First-principles data

formula & space group & case & functional & remark & defect formation energy [eV] \\
\hline
GeSi13 & R3m & neutral Si vacancy (site 6 of 13), 42-atom cell, Si-rich & PBEsol & doubtful & 3.31 \\